First-principles data

MACE-MPA-0+D3(BJ) (machine-learned potential) gives In2Ga5N7 (R3m) a bulk modulus of 146 GPa. PET-MAD-S 1.6 (machine-learned potential) predicts that Sr2MgGa7 (C222, orthorhombic) has a volume of 21.3 Å³ per atom. HSE06 gives Cr2IrAu5 (I4/mmm) an energy of formation of 0.00 eV per atom. PET-OMat-S (machine-learned potential) predicts that AgHg2GaS4 (I-42m) (+2% biaxial strain in the (001) plane) has a lowest optical phonon at the zone centre (negative if imaginary) of 27.95 cm⁻¹. HSE06 predicts that Na2SnGeCl6 (R3) (-1.5% uniaxial strain along [1-100], other dimensions held) has a calculated band gap of 4.55 eV. PBEsol gives Ca3Be2Cu2As4 (P-3m1, trigonal) a density of states within about 0.4 eV of the Fermi level of 0.159 states/eV per atom, a shear modulus (Hill average) of 45.08 GPa, a Young's modulus (Hill average) of 112.2 GPa, an elastic constant C11 of 161.3 GPa, an elastic constant C12 of 51.00 GPa and an elastic constant C13 of 37.15 GPa. PBEsol+SOC gives Co4HfV3 (Im-3m, cubic) a density of states within about 0.4 eV of the Fermi level of 1.176 states/eV per atom, a largest spin moment on one atom of 1.083 μB and a largest orbital moment on one atom, in size of 0.046 μB. r²SCAN predicts that BeZn3Se3Te (R3m, rhombohedral) has a lowest optical phonon at the zone centre (negative if imaginary) of 42.19 cm⁻¹, a mean electronic relative permittivity of 6.590 and a long-wavelength refractive index (mean over directions) of 2.567.